First-principles data

| Compound | Symmetry | System | Method | Work function [eV] |
|---|---|---|---|---|
| Zr₆Ni₂N (zirconium nickel nitride) | C2/m | (001) face, no spin | DFT-PBEsol | 3.2 |